Q: What does r²SCAN+rVV10 give for a loss peak (mostly the O-H stretch of hydrogen-bonded OH bonded to Si) in the infrared difference spectrum (after less before, reacting groups only, field normal to the surface, 20 cm-1 line width) of the step O-H* + SiMe2(NMe2)2 → O-SiMe(NMe2)2* + CH4 on amorphous SiO2 with 4.1 OH per nm² (1.5 nm² cell) (remark: not checked against measurements; one small patch, and a learned potential made the glass; the product may have lower forms)?
A: The infrared (IR) absorption intensity lost per simulation cell, as for one line of the same height is 12 km/mol.